Simulation summary

| formula | symmetry | system | functional | remark | a$_{iso}$(⁹¹Zr) [MHz] |
|---|---|---|---|---|---|
| HfZrO4 | Pc | W on Hf's site next to Y on Hf's site, polar orthorhombic phase, Hf and Zr in alternate (001) planes, charge -1, spin 1, about C1 symmetry, nucleus: Zr with 7 O at 2.04 to 2.31 Å, 3.43 Å from the atom with the most spin | DD-PBE0 on HSE06 geometries | hardly checked against measurements for such a metal; the isotropic part is numerically unsure by about 3 MHz; the isotropic part lacks core polarization | -4.79 |
| monoclinic ZrO$_{2}$ | P2$_{1}$/c | defect pair of an Al substitutional on Zr and a Ta substitutional on Zr, charge +1, spin 1/2, about C1 symmetry, nucleus: Zr with 7 O at 2.04 to 2.36 Å, 2.36 Å from the atom with the most spin | r²SCAN on HSE06 geometries | a lower, rearranged state exists; the isotropic part is numerically unsure by about 3 MHz; the isotropic part lacks core polarization; in a test radical the isotropic part was over 25% off the all-electron value | 8.24 |